{"compound": "Mo", "space_group": "#229", "system": "W-F complex (substitutional W and off-center substitutional F on two Mo sites), 3.80 Å pair in a 108-site cell, parent sites 4.46 Å apart, 2 host atoms common to both first shells, F–Mo coordination number 5", "method": "RPBE on rescaled r2SCAN geometries", "remark": "the same calculation in r2SCAN missed its lab check on indium's pairs in Cu and Ag; may include binding to the vacancy beside F", "binding energy E_b (positive values indicate an attractive interaction) [eV]": -0.008}